Computed values

1. (010)-oriented gadolinium monosilicide surface (Pnma), 3.8 Å film: PBEsol+SOC largest atomic spin magnetic moment 6.738 μB, maximum absolute m_orb over all atomic sites 0.121 μB
2. CaCrF6 (R-3), bismuth-for-calcium substitution, 1 in 4: r²SCAN cell parameter a 5.287 Å, lattice constant c 14.28 Å, average distance from the dopant site to its 6 nearest neighbors 2.271 Å, relative change in volume per atom 0.642 %
3. TaNbAsP (Pc), neutral vacancy on the arsenic sublattice (site 2 of 2), 32-atom cell, from the pure elements: PBEsol E_f 3.93 eV
4. (100)-oriented nickel selenite surface (Pnma), 11.7 Å film: r2SCAN+rVV10 (remark: not the ground state) ionisation energy 7.07 eV
5. Hf2ZrTiGe4O16 (Pmm2): SevenNet-0 (machine-learned potential) aggregate shear-wave velocity V_S 3.767 km s⁻¹, θ_D from the mean sound velocity 561.1 K
6. Ta3TiVC5 (I4mm), (110) surface, 4.4 Å film: PET-OMAD-S (machine-learned potential) specific surface energy 1.80 J m-2
7. Mg2NiAg (Fm-3m), neutral vacancy on the magnesium sublattice, 32-atom cell, from the pure elements: optB88-vdW (remark: doubtful: it includes the strain energy of another functional's geometry) E_f 2.02 eV
8. SiGe (P4122), neutral vacancy on the germanium sublattice, 64-atom cell, Si-rich: TPSS (remark: doubtful: it includes the strain energy of another functional's geometry) E_f 2.78 eV
9. scheelite-type calcium molybdate, silicon-for-oxygen substitution, 1 in 16: PBEsol (remark: doubtful: the cell isn't fully relaxed) total magnetic moment per cell 2 μB, largest atomic spin magnetic moment 0.377 μB
10. SrLa2Ag2Al7 (C2/m), neutral lanthanum antisite on the silver site, 36-atom cell, from the pure elements: r²SCAN E_f 1.73 eV
11. IrPTe (Pca21), (010) surface, 18.2 Å film: SCAN+rVV10 computed band-gap energy 0.82 eV
12. Ti2MnFeRh2Al2 (P-4m2), neutral vacancy on the aluminum sublattice, 32-atom cell: PBEsol density of states N(E) averaged over approximately E_F ± 0.4 eV 0.765 states/eV per atom, spin polarisation of the electronic states near the Fermi level -20.10 %, total magnetic moment per cell 5.877 μB, largest atomic spin magnetic moment 2.838 μB